IrCu₂Ni [I4/mmm, No. 139], -1.6% (100) biaxial strain by PET-OMat-S (machine-learned potential) => mean atomic volume 12 A^3/atom